We ran r²SCAN-D4//ωB97X-D3(BJ) on the gas-phase oxidative addition Ir(EtCp) + NH3 → IrH(EtCp)(NH2) (remark: the same calculation in ωB97M-V missed its lab check on activation energies; strong spin-orbit coupling is left out) and found that its activation enthalpy ΔH‡ at 298 K for the singlet pathway from isolated reactants is -90.5 kJ mol⁻¹. When the gas-phase ligand exchange Si(CH3)3(N(CH3)2) + BH3 → SiH(CH3)3 + BH2N(CH3)2 is calculated with PBE0-D3(BJ)//ωB97X-D3(BJ) (remark: not checked against measurements), the activation enthalpy ΔH‡ at 298 K for the singlet pathway from isolated reactants is -50.3 kJ mol⁻¹. When the gas-phase reaction AlMe2(nBu) → AlHMe2 + C4H8 (C4H8: 1-butene) is calculated with ωB97M-V//PBE0-D3(BJ) (remark: this method missed its lab check), the H_TS − H_reactants at 298 K, single step is 120.1 kJ mol⁻¹, the one-step Gibbs energy of the transition state relative to the reactants at 298 K and 1 bar is 122 kJ mol⁻¹, the one-step Gibbs energy of the transition state relative to the reactants at 500 K and 1 bar is 123 kJ mol⁻¹ and the one-step Gibbs energy of the transition state relative to the reactants at 700 K and 1 bar is 123 kJ mol⁻¹. When the gas-phase reaction ZrBr4 + HF → ZrFBr3 + HBr is calculated with PBE0-D3(BJ) (remark: not checked against measurements; the barrier from the reactants' complex may be much higher), the ΔH‡ (298 K), one step, relative to separated reactants is 2.5 kJ mol⁻¹ and the entropy of the transition state relative to the separated reactants at 298 K and 1 bar, single step is -126 J/(mol K). We ran CCSD(T)//PBE0-D3(BJ) on the gas-phase reaction Ir(allyl)(chd) + NH3 → Ir(NH2)(chd) + propene (chd: 1,3-cyclohexadiene) (remark: not checked against measurements; the barrier from the reactants' complex may be much higher) and found that its ΔH‡ (298 K), one step, relative to separated reactants is 69.1 kJ mol⁻¹. We ran PBE0-D3(BJ) on the gas-phase reaction AlI3 + H2O → AlI2(OH) + HI (remark: not checked against measurements; the saddle lies below the separated products; the reactants first form a complex; the barrier from the reactants' complex may be much higher) and found that its ΔH‡ (298 K), one step, relative to separated reactants is -6.4 kJ mol⁻¹ and its entropy of the transition state relative to the separated reactants at 298 K and 1 bar, single step is -129 J/(mol K). When the gas-phase reaction SiH3I → SiHI + H2 is calculated with optB88-vdW//PBE0-D3(BJ) (remark: the same calculation in ωB97M-V missed its lab check on main-group barriers), the transition-state enthalpy relative to reactants at 298 K, one step is 223.1 kJ mol⁻¹. When the gas-phase reaction SiCl3OC(CH3)(CHC(CH3)(O)) → CH3CCC(CH3)O + SiCl3OH is calculated with r²SCAN+rVV10//PBE0-D3(BJ) (remark: the same calculation in ωB97M-V missed its lab check on main-group barriers), the transition-state enthalpy relative to reactants at 298 K, one step is 305.4 kJ mol⁻¹.